Calculated properties

| compound | space group | case | method | remark | surface energy [J/m²] | experimental value |
|---|---|---|---|---|---|---|
| fcc Ni | - | (111) surface plane, 4.0 Å slab | PW91 | - | 1.87 | Ni (Fm-3m): mean surface energy = 1.94 J/m² (at melting point, in vacuum, zero creep) |
| ordered Cd₀.₅Mg₀.₅S₀.₅Se₀.₅ | P3m1 | (112̄0) surface plane, 6.3 Å slab | PBE | doubtful: it includes the strain energy of another functional's geometry | 0.44 | - |
| Ga₃As₂P | I4̄m2 | (100) surface plane, 8.0 Å slab | r²SCAN+rVV10 | - | 0.90 | - |
| ordered YSc₀.₅In₀.₅N₂ | P4mm | (110) surface plane, 7.1 Å slab | PBEsol | - | 1.02 | - |
| Ni₂Cu₅ | C2/m | (001) surface plane, 14.9 Å slab | LDA | doubtful: it includes the strain energy of another functional's geometry | 2.36 | - |
| ScBN₂ | C2/m | (001) surface plane, 9.9 Å slab | PBE | - | 0.46 | - |
| PtPdSi2 | Pmc21 | (010) surface, 18.0 Å film | SevenNet-0 (machine-learned potential) | - | 1.28 | - |
| ordered GeS₀.₅Te₀.₅ | Cm | (010) surface plane, 12.1 Å slab | PBEsol | doubtful: it includes the strain energy of another functional's geometry | 0.37 | - |
| WMo₂ | Fmmm | (010) surface plane, 8.9 Å slab | PBE | doubtful: it includes the strain energy of another functional's geometry | 2.94 | - |
| mohite (Cu₂SnS₃) | - | (010) surface plane, 11.4 Å slab | LDA | doubtful: it includes the strain energy of another functional's geometry | 0.65 | - |
| rock-salt LuBi | Fm-3m | (001) surface, 12.4 Å film | PBE | - | 0.47 | - |
| α-BeO | - | (101̄0) surface plane, 9.3 Å slab | PBEsol | - | 1.52 | - |
| ordered PbS₀.₅Se₀.₅ | R3̄m | (112̄0) surface plane, 8.6 Å slab | PBEsol | doubtful: it includes the strain energy of another functional's geometry | 0.45 | - |
| B1 PbSe | - | (110) surface plane, 6.6 Å slab | WC | doubtful: it includes the strain energy of another functional's geometry | 0.60 | - |
| CdHgZnS3 | Imm2 | (010) surface, 7.9 Å film | LDA | - | 0.48 | - |
| ordered In₀.₅Ga₀.₅N | P3m1 | (112̄0) surface plane, 10.1 Å slab | PBEsol | - | 1.36 | - |
| PtNiGeSi | P2₁/m | (010) surface plane, 3.6 Å slab | MACE-MPA-0 (machine-learned potential) | - | 1.01 | - |
| CaCdAsBr | P6̄m2 | (112̄0) surface plane, 4.8 Å slab | PBEsol | - | 0.13 | - |
| SiC | P6̄m2 | (112̄0) surface plane, 7.7 Å slab | PBEsol | doubtful: it includes the strain energy of another functional's geometry | 1.99 | SiC (hexagonal, P63mc): mean surface energy = 3 J/m² |
| Ga₂AlPAs₂ | Imm2 | (010) surface plane, 6.0 Å slab | LDA | doubtful: it includes the strain energy of another functional's geometry | 0.88 | - |
| NbMo | Cmmm | (010) surface, 11.5 Å film | WC | doubtful: it includes the strain energy of another functional's geometry | 2.72 | - |
| CsCl-type HfRu | - | (110) surface plane, 6.8 Å slab | r2SCAN | doubtful: it includes the strain energy of another functional's geometry | 2.54 | - |
| Al₃As₂Sb | P3m1 | (112̄0) surface plane, 6.2 Å slab | PBE | doubtful: it includes the strain energy of another functional's geometry | 0.65 | - |
| In₂PBi | R3m | (112̄0) surface plane, 8.8 Å slab | PET-MAD-S 1.6 (machine-learned potential) | - | 0.36 | - |
| CoV2Se4 | C2/m | (010) surface, 6.7 Å film | r2SCAN | doubtful: it includes the strain energy of another functional's geometry | 0.67 | - |
| CrB-type VB | - | (001) surface plane, 7.4 Å slab | r2SCAN | doubtful: it includes the strain energy of another functional's geometry | 4.02 | - |
| ZrPtSi₂ | Pmc2₁ | (010) surface plane, 20.8 Å slab | PBE | doubtful: it includes the strain energy of another functional's geometry | 2.28 | - |
| hexagonal close-packed Ru | - | (101̄0) surface plane, 7.1 Å slab | PBEsol | doubtful: it includes the strain energy of another functional's geometry | 3.49 | - |
| B20 NiSi | - | (001) surface plane, 6.7 Å slab | PBEsol | - | 1.13 | - |
| Na₄SnS₄ | P4̄2₁c | (001) surface plane, 13.9 Å slab | r2SCAN | doubtful: it includes the strain energy of another functional's geometry | 0.43 | - |
| SrPtSi | P2₁3 | (001) surface plane, 13.1 Å slab | PBEsol | doubtful: it includes the strain energy of another functional's geometry | 1.28 | - |
| CsCl-type LuAu | - | (110) surface plane, 20.0 Å slab | AM05 | doubtful: it includes the strain energy of another functional's geometry | 1.37 | - |